{"compound": "SbGa3Se4Te2", "space_group": "Cm, #8", "method": "PET-MAD-S 1.6 (machine-learned potential)", "formation energy [eV per atom]": -0.5}
{"compound": "LuMnNO", "space_group": "P4/mmm, #123", "method": "PBEsol", "remark": "not the ground state", "formation energy [eV per atom]": -1.6}
{"compound": "InGaSe2", "space_group": "C2/c, #15", "method": "r2SCAN", "formation energy [eV per atom]": -0.6}
{"compound": "Mg4HgS2Se3", "space_group": "R3m, #160", "method": "r2SCAN", "formation energy [eV per atom]": -1.3}
{"compound": "In4As3Sb", "space_group": "R3m, #160", "method": "PBEsol", "formation energy [eV per atom]": -0.1}
{"compound": "ScZr2AgCu2Al3", "space_group": "Amm2, #38", "method": "r2SCAN", "formation energy [eV per atom]": -0.4}
{"compound": "Y3Ni2Ag", "space_group": "P4/mmm, #123", "method": "SCAN", "remark": "doubtful: it includes the strain energy of another functional's geometry", "formation energy [eV per atom]": -0.4}
{"compound": "NbTiSi2", "space_group": "Pmn21", "method": "HSE06", "remark": "doubtful: it includes the strain energy of another functional's geometry", "formation energy [eV per atom]": -0.8}